tetragonal Ni12MnSi3 in P4/mmm, No. 123
functional: r2SCAN meta-GGA
ωp: 2.62 eV
Fermi-surface rms average of vF: 2.13 ×10⁵ m/s
λ × ρ0: 18.7 ×10⁻¹⁶ Ω m²
minimum plasma frequency: 2.25 eV
largest principal value of ωp: 2.79 eV
resistivity × MFP along the best axis: 17.1 ×10⁻¹⁶ Ω m²

orthorhombic Al10Pd2Sr in Cmcm, No. 63
functional: r2SCAN meta-GGA
ωp: 3.73 eV
Fermi-surface rms average of vF: 5.05 ×10⁵ m/s
λ × ρ0: 19.6 ×10⁻¹⁶ Ω m²
minimum plasma frequency: 2.99 eV
largest principal value of ωp: 4.28 eV
resistivity × MFP along the best axis: 15.7 ×10⁻¹⁶ Ω m²

Sc4Ru3Al in R-3m
functional: r2SCAN meta-GGA
ωp: 3.64 eV
Fermi-surface rms average of vF: 4.17 ×10⁵ m/s
λ × ρ0: 16.2 ×10⁻¹⁶ Ω m²
minimum plasma frequency: 3.57 eV
largest principal value of ωp: 3.68 eV
resistivity × MFP along the best axis: 16.1 ×10⁻¹⁶ Ω m²

tetragonal In2Pt9Y in P4/mmm, No. 123
functional: r2SCAN meta-GGA
ωp: 3.88 eV
Fermi-surface rms average of vF: 3.53 ×10⁵ m/s
λ × ρ0: 13.0 ×10⁻¹⁶ Ω m²
minimum plasma frequency: 3.36 eV
largest principal value of ωp: 4.11 eV
resistivity × MFP along the best axis: 11.7 ×10⁻¹⁶ Ω m²